With r2SCAN+rVV10, we obtain for Bi$_2$Zr$_3$Mg (space group P$\bar{4}$m2) a net moment of 0.00 μB/atom.
Calculations on GeO$_2$ (space group C2/c) with HSE06 yield a net moment of 0.00 μB/atom.
Calculations on CaPaSb2 (space group I41/amd) with r2SCAN yield a net moment of 0.25 μB/atom.
Calculations on Ca$_4$CN$_4$ (space group Pnma) with HSE06 yield a net moment of 0.00 μB/atom.
Calculations on RuPdSbTe$_3$ (space group Pm) with r2SCAN+rVV10 yield a net moment of 0.00 μB/atom.
With r2SCAN, we obtain for MoTi$_5$Sb$_3$ (space group P6$_3$/mcm) (remark: the magnetic order is undecided) a net moment of 0.04 μB/atom.
With r2SCAN, we obtain for Co$_2$EuB$_2$ (space group I4/mmm) a net moment of 0.00 μB/atom.
With r2SCAN+U, we obtain for PbNi2O3 (space group P4/nmm) a net moment of 0.00 μB/atom.
Calculations on Zr$_7$Ba$_2$O$_{16}$ (space group P6$_3$/m) with r2SCAN yield a net moment of 0.00 μB/atom.
Calculations on GaTi36O18 (space group P-3m1) with r2SCAN yield a net moment of 0.00 μB/atom.
With r2SCAN, we obtain for Pb$_3$Zr$_4$C$_2$ (space group P6$_3$/mmc) a net moment of 0.00 μB/atom.
Calculations on ReAl$_{15}$Cu$_8$Ag$_8$S$_{32}$ (space group P$\bar{4}$) with r2SCANh yield a net moment of 0.00 μB/atom.
Calculations on Ga$_{10}$Pt$_2$Ni$_3$ (space group R$\bar{3}$m) with r2SCAN yield a net moment of 0.00 μB/atom.
Calculations on Au$_2$Zr$_2$HfN$_2$ (space group R$\bar{3}$m) with r2SCAN yield a net moment of 0.00 μB/atom.
Calculations on Sc3MgCu4 (space group Im-3m) with r2SCAN yield a net moment of 0.00 μB/atom.
Calculations on Zr$_6$Ge$_5$ (space group Ibam) with r2SCAN yield a net moment of 0.00 μB/atom.
With r2SCAN, we obtain for ReNa$_2$N$_3$ (space group Cmc2$_1$) a net moment of 0.00 μB/atom.
Calculations on NiCoSb$_2$ (space group P$\bar{3}$m1) with r2SCAN (remark: the magnetic order is undecided) yield a net moment of 0.00 μB/atom.
Calculations on TcNa$_2$N (space group Immm) with r2SCAN yield a net moment of 0.00 μB/atom.
With r2SCAN+rVV10, we obtain for Mg$_2$RbCs$_2$Cl$_7$ (space group I4/mmm) a net moment of 0.00 μB/atom.
Calculations on AuLa$_2$KTe$_6$ (space group P4/nmm) with r2SCAN yield a net moment of 0.00 μB/atom.
Calculations on Pd$_4$Sb (space group R$\bar{3}$m) with r2SCAN yield a net moment of 0.00 μB/atom.
Calculations on Ta8N9 (space group P63/mcm) with r2SCAN yield a net moment of 0.00 μB/atom.
With PBEsol, we obtain for Nb$_2$Na$_2$As$_2$O (space group I4/mmm) a net moment of 0.00 μB/atom.